We ran PBEsol ΔSCF on r2SCAN+rVV10 geometries on an S atom (bonded to H and C, and to Zr of the surface) of intact adsorbed PhSH on hydroxylated monoclinic ZrO2(-111), with 4.5 bridging OH per nm² (coverage 0.75 per nm²) (remark: not checked against measurements; at best metastable, as a reacted form is lower) and found that its core-level S 2p3/2 binding-energy shift (relative to S bonded to H and C in gaseous PhSH) is -0.64 eV.

When an S atom (in FeHS; bonded to H and Fe; accepting an H bond from O) of the adsorbed product of the step O-Fe(C5H5)* + H2S → O-Fe(SH)* + CpH (earlier: FeCp2 binds at O-H and loses Cp as CpH) on α-cristobalite SiO2(101) with 4.9 single silanols per nm² (coverage 0.61 per nm²) is calculated with HSE06 ΔSCF on r2SCAN+rVV10 geometries (remark: not checked against measurements; the product may have lower forms; less sure, as electrons probably drifted into a level that the hole pulls down), the S 2p3/2 CLS relative to S coordinated to 2 H in an isolated H₂S molecule is -2.14 eV.